Simulation summary

According to DFT-r2SCAN, an excess Al atom in non-crystalline Cu50Zr50 (atom relaxed after insertion at the largest voids, unweighted mean over sites) (remark: a learned potential made the glass) has a local moment on the Al atom at its resting site of 0.0 μ_B and a relaxed NN distance around Al of 2.44 angstrom.

According to DFT-r2SCAN, Al_i diffusion in titanium silicide Ti5Si3 [P6_3/mcm] has a transition-state aluminum magnetic moment of 0.0 μ_B, a relaxation volume ΔV_rel at the transition state of 18.0 Å^3, a d_min(Al-Ti) at the TS of 2.33 angstrom and a d_min(Al-Si) at the TS of 2.83 angstrom.

According to DFT-r2SCAN, vacancy-assisted Al migration in titanium nitride Ti2N [P4_2/mnm] (substituting for Ti, as a complex with a vacant Ti site) has a transition-state aluminum magnetic moment of 0.0 μ_B, a relaxation volume ΔV_rel at the transition state of -3.8 Å^3 and a d_min(Al-N) at the TS of 2.01 angstrom.

According to DFT-r2SCAN, the Al-Mn pair (Al on Cu's site and Mn on Cu's site) in Cu [Fm-3m] (108-site supercell, 4.40 Å apart, on lattice sites 4.37 Å apart, sharing 2 host neighbours) has an Al magnetic moment of 0.00 μ_B and a Mn magnetic moment of 3.92 μ_B.

At the DFT-r2SCAN level, vacancy-assisted Al migration in tantalum nitride Ta2N [P-31m] (substituting for Ta, as a complex with a vacant Ta site) shows a transition-state aluminum magnetic moment of 0.0 μ_B, a relaxation volume ΔV_rel at the transition state of -1.1 Å^3, a d_min(Al-N) at the TS of 2.06 angstrom and a d_min(Al-Ta) at the TS of 2.62 angstrom.